Computed values

GaN, $\mathrm{Sc_{Ga}}$-$\mathrm{Ca_{Ga}}$ complex, charge 0, spin 1/2, about C1 symmetry, nucleus: Ga with 4 N at 1.92 to 1.99 Å, 1.99 Å from the atom with the most spin by DD-PBE0 on HSE06 geometries -> ⁶⁹Ga quadrupole coupling constant 25.4 MHz, net unpaired spin inside the atomic Voronoi polyhedron -0.005 electrons